Ge substituting for Al in MgZnAl4O8 (I-4m2) (1 in 8) was studied in MACE-MPA-0+D3(BJ) (machine-learned potential), where its energy of substitution equals 4.74 eV.

Substitutional W on the Ti site (W_Ti) in HfZrTi2Si8 (Cm, No. 8) (site fraction 1/4) was studied in PET-OMat-S (machine-learned potential), where its energy of substitution equals 1.76 eV.

Within DFT (r2SCAN), substitutional Hg on the Ag site (Hg_Ag) in chalcopyrite AgInS2 (site fraction 1/8) is found to have an energy of substitution of 1.04 eV.

Substitutional Cl on the S site (Cl_S) (site 3 of 4) in ordered In0.25Ga0.75S (P3m1, No. 156) (site fraction 1/16) was studied in SevenNet-l3i5+D3(BJ) (machine-learned potential), where its energy of substitution equals -0.59 eV.

Substitutional O on the N site (O_N) in NbW2CN2 (P-6m2, No. 187) (site fraction 1/8) was studied in DFT (PBEsol), where its energy of substitution equals 0.06 eV.

Within DFT-LDA, substitutional Bi on the Si site (Bi_Si) (site 1 of 5) in GeSi5C5Sn (P3m1, No. 156) (site fraction 1/20) (remark: doubtful: it includes the strain energy of another functional's geometry) is found to have an energy of substitution of 5.03 eV.

Within DFT-LDA, substitutional Al on the Ge site (Al_Ge) in TiGeSi (F222, No. 22) (site fraction 1/12) (remark: doubtful: it includes the strain energy of another functional's geometry) is found to have an energy of substitution of 0.08 eV.

Within MACE-MPA-0 (machine-learned potential), Pt substituting for Pd in LiPd2Sn (Fm-3m) (1 in 16) is found to have an energy of substitution of 0.02 eV.